{"formula": "hydrogen-passivated germanium (001) surface with 2×1 periodicity", "case": "reaction Si2H6(g) + H* → SiH3* + SiH4(g) (exchange with a surface group; the molecule's Si atom gives one of its own H atoms to the leaving group, and takes the surface's) at a surface Sn atom next to Ge, 2.56 nm² surface cell", "xc": "r2SCAN+rVV10", "zero-point vibrational energy (ZPVE) correction to the barrier height, measured from the adsorbed state [eV]": -0.05, "ZPE contribution to the saddle-point energy relative to the separated reactants [eV]": -0.01, "change in the pre-reaction adsorption energy on including ZPE [eV]": 0.04, "zero-point energy correction to the reaction energy from the separated reactants to the separated products [eV]": 0.01}